Compound & Symmetry & System & Functional & Remark & ¹³C Fermi contact term a [MHz] & Anisotropic ¹³C HFC A$_{aniso}$ (A∥ = A$_{iso}$ + 2A_aniso) [MHz] & N↑ − N↓ in the atom's Voronoi cell [electrons] \\
\hline
cubic diamond (C) & - & substitutional Sb (SbC), charge 0, spin 1/2, about C3v symmetry, nucleus: C with 3 C at 1.51 Å and 1 Sb at 1.89 Å, 1.89 Å from the atom with the most spin & PBEsol on HSE06 geometries & the cell is far too small for this state & 40.3 & 0.72 & 0.014 \\
4H-SiC & #186 & Si on the C site neighboring F in an interstitial position (Si$_\text{C}$–F$_\text{i}$), 4H polytype, charge 0, spin 1/2, on the hexagonal site of C, about Cs symmetry, nucleus: C with 4 Si at 1.85 to 1.91 Å, 3.19 Å from the atom with the most spin, mean of 2 alike & DD-PBE0 on HSE06 geometries & this charge is never the stable one & 7.23 & 4.70 & 0.040 \\